* B2 CoFe [Pm-3m], (110) surface, 9.9 Å film: MEAM (force field) γ_surf 2.5 J/m²